First-principles data

According to r2SCAN molecular dynamics, one impact of a neutral 50 eV Ar atom on fluorinated monoclinic HfO2(-111), with 18.3 F per nm², after 4.6 exchanges per nm² of O for 2 F (incident along the normal, aimed at a point 0.1 Å from the highest Hf atom, on a line that passes 1.35 Å from F 1.2 Å above the top and 1.67 Å from F 1.0 Å above the top, slab at 0 K, depths below the host's highest atom, negative above it) (remark: one trajectory, not a mean) has a substrate kinetic energy E_k at 0.8 fs of 0.00 eV, a substrate kinetic energy E_k at 5 fs of 0.00 eV, a substrate kinetic energy E_k at 9.2 fs of 0.01 eV, a substrate kinetic energy E_k at 13.5 fs of 0.27 eV, a substrate kinetic energy E_k at 18.1 fs of 3.32 eV and a substrate kinetic energy E_k at 23.7 fs of 14.41 eV.